First-principles data

formula  space group  system  functional  remark  result
anhydrous magnesium sulfate(0 0 1)  C2/m  -  r²SCAN+rVV10  -  surface energy 0.59 J/m2
WRe2Ga3Si3  Pmmn  (001) surface  RPBE  -  adsorption energy of C by RPBE 1.93 eV; adsorption energy of O by RPBE -0.11 eV; adsorption energy of C less that of O by RPBE 2.04 eV
Nb₁₇V₁₆Ge₁₅  Cm  -  r2SCAN  -  density 7.78 g/cm³; energy above competing phases 52 meV/atom; cohesive energy 5.50 eV/atom; states at Fermi level 0.42 per eV per atom
K3NaFe2O8  C2/c  -  r2SCAN  -  bulk modulus 35 GPa
Li₃AlO₃(1 1 0)  C222₁  -  r2SCAN  -  ionization energy 4.57 eV
Sc₂Ta₂W₃Re₂  I4mm  -  r²SCAN+rVV10  the magnetic order is undecided  net moment 0.09 μB/atom
Cs₃SiB₁₁H₂  C2/m  -  r²SCAN+rVV10  -  share of the equilibrium shape on its main form of face 83 %
Pd₂PtCu₄  P1̄  -  r2SCAN  -  net moment 0.00 μB/atom